| Compound | Symmetry | System | Theory | Remark | Result |
|---|---|---|---|---|---|
| monoclinic PtTa2S4Se2 | C2/m, No. 12 | - | r2SCAN+D3(BJ) | - | DOS near EF (about ±0.2 eV) 0.154 states/eV per atom |
| tetragonal Ta4Mo | I4/mmm, No. 139 | - | DFT-LDA | - | DOS near EF (about ±0.2 eV) 1.163 states/eV per atom |
| rhombohedral Zr6Ti12O | R-3m, No. 166 | (11-20) face, 9.0 Å film | HISS | - | DOS near EF (about ±0.2 eV) 0.470 states/eV per atom |
| Cu4Zn4Al | I4/mmm | (100) surface, 7.8 Å film | DFT (r2SCAN) | doubtful | DOS near EF (about ±0.2 eV) 0.424 states/eV per atom |
| LaScP2 | R-3m | - | hybrid DFT (HSE06) | - | DOS near EF (about ±0.2 eV) 0.074 states/eV per atom |
| trigonal Cr2PdTe6 | P-31m, No. 162 | two-dimensional crystal, 1 layer | hybrid DFT (HSE06) | - | DOS near EF (about ±0.2 eV) 0.227 states/eV per atom; spin polarisation near the Fermi level 14.87 %; maximum atom-resolved spin moment 3.248 μB |
| hexagonal Mg3Pd2Ag3 | P-62m, No. 189 | (10-10) face, 12.6 Å film | DFT (PBEsol) | - | DOS near EF (about ±0.2 eV) 0.308 states/eV per atom |
| Hf2S3 | - | (010) film, about 11 Å thick | hybrid DFT (HSE06) | - | DOS near EF (about ±0.2 eV) 0.322 states/eV per atom |
| trigonal IrCo | P-3m1, No. 164 | (10-10) face, 4.6 Å film | hybrid DFT (HSE06) | - | DOS near EF (about ±0.2 eV) 0.562 states/eV per atom; spin polarisation near the Fermi level 3.08 %; maximum atom-resolved spin moment 2.243 μB |
| monoclinic YHf5N6 | C2/m, No. 12 | (0 1 0) face, 14.5 Å film | hybrid DFT (HSE06) | doubtful | DOS near EF (about ±0.2 eV) 0.280 states/eV per atom |
| Mn5Ge | - | thin (100)-oriented layer, about 7 Å thick, with Cu for the outermost Mn | DFT (r2SCAN) | - | DOS near EF (about ±0.2 eV) 0.718 states/eV per atom; spin polarisation near the Fermi level -14.40 %; maximum atom-resolved spin moment 3.961 μB |
| tetragonal Y5PdTe4 | I4/m, No. 87 | - | hybrid DFT (HSE06) | - | DOS near EF (about ±0.2 eV) 0.623 states/eV per atom |
| tetragonal Sr4IrAu | P4/mmm, No. 123 | (1 0 1) face, 8.5 Å film | DFT-LDA | - | DOS near EF (about ±0.2 eV) 0.407 states/eV per atom |
| rhombohedral Ag3Cu2Al2 | R3m, No. 160 | - | DFT (r2SCAN) | - | DOS near EF (about ±0.2 eV) 0.274 states/eV per atom |
| MgLa3Zn4 | R-3m | (10-10) surface, 7.3 Å film | DFT (PBEsol) | - | DOS near EF (about ±0.2 eV) 0.980 states/eV per atom |
| tetragonal MnCoZn2 | I4/mmm, No. 139 | (1 0 0) face, 5.5 Å film | DFT (PBEsol) | - | DOS near EF (about ±0.2 eV) 0.589 states/eV per atom; spin polarisation near the Fermi level -27.15 %; maximum atom-resolved spin moment 3.530 μB |
| CoB | I41/amd | - | hybrid DFT (HSE06) | - | DOS near EF (about ±0.2 eV) 0.280 states/eV per atom |
| triclinic Pd8SnAs2 | P-1, No. 2 | (1 0 0) face, 8.9 Å film | rev-vdW-DF2 | - | DOS near EF (about ±0.2 eV) 0.449 states/eV per atom |
| hexagonal Y6MnSn2 | P-62m, No. 189 | (10-10) face, 20.9 Å film | optB88-vdW | - | DOS near EF (about ±0.2 eV) 0.957 states/eV per atom; maximum atom-resolved spin moment 2.806 μB |
| tetragonal Zr5Zn | P4/mmm, No. 123 | - | r2SCAN+rVV10+SOC | - | DOS near EF (about ±0.2 eV) 1.230 states/eV per atom |
| WRh3 | Pmmn | (001) surface, 14.2 Å film | DFT (r2SCAN) | - | DOS near EF (about ±0.2 eV) 0.974 states/eV per atom |
| orthorhombic GaAl2PAs2 | Immm, No. 71 | (1 0 0) face, 7.2 Å film | r2SCAN+D4 | - | DOS near EF (about ±0.2 eV) 0.206 states/eV per atom |
| tetragonal Rh2CoSb | I4/mmm, No. 139 | (1 0 0) face, 5.9 Å film | DFT (PBEsol) | - | DOS near EF (about ±0.2 eV) 1.210 states/eV per atom; spin polarisation near the Fermi level -39.43 %; maximum atom-resolved spin moment 1.601 μB |
| tetragonal MnAlSi | P4/nmm, No. 129 | (0 0 1) face, 5.7 Å film | v2-sregTM | - | DOS near EF (about ±0.2 eV) 0.476 states/eV per atom; spin polarisation near the Fermi level 21.38 %; maximum atom-resolved spin moment 1.826 μB |
| rhombohedral Ge5Si4C | R3m, No. 160 | - | HISS | - | DOS near EF (about ±0.2 eV) 0.022 states/eV per atom |
| monoclinic MgPt2Si2 | C2/m, No. 12 | (0 1 0) face, 6.8 Å film | WC | - | DOS near EF (about ±0.2 eV) 0.462 states/eV per atom |
| hexagonal Ta2Co3Sn | P63/mmc, No. 194 | (10-10) face, 12.9 Å film | r2SCAN+rVV10 | - | DOS near EF (about ±0.2 eV) 1.152 states/eV per atom |
| tetragonal Ti4MoCo3 | P4/mmm, No. 123 | - | DFT (r2SCAN) | - | DOS near EF (about ±0.2 eV) 0.904 states/eV per atom |
| tetragonal CdSn3Te4 | P4/mmm, No. 123 | (1 1 0) face, 12.4 Å film | TASK | doubtful | DOS near EF (about ±0.2 eV) 0.040 states/eV per atom |
| rhombohedral niobium disulphide | R3m, No. 160 | two-dimensional crystal, 4 layers | rVV10 | - | DOS near EF (about ±0.2 eV) 0.704 states/eV per atom |
| monoclinic Ti4C2O | C2/m, No. 12 | (0 0 1) face, 9.2 Å film | optB88-vdW | - | DOS near EF (about ±0.2 eV) 0.789 states/eV per atom |
| Ag3Zn4Al4 | P-1 | (100) surface, 9.4 Å film | hybrid DFT (HSE06) | - | DOS near EF (about ±0.2 eV) 0.279 states/eV per atom |